First-principles data

compound, system, method, remark, transition level above valence band of amorphous HfO2 (+4/+3) [eV]
V_O+NH near the interface of amorphous HfO2 on amorphous SiO2, "depth in a-HfO2 = 1.2 Å, relative to interface 1", HISS, one site in one model; a metastable level in HSE06; the passivant doesn't stay bonded at the defect; the defect moves or rebonds away from this site; includes a wider rearrangement of the stack; an unsure charge correction; the same calculation in HSE06 missed its lab check, 2.45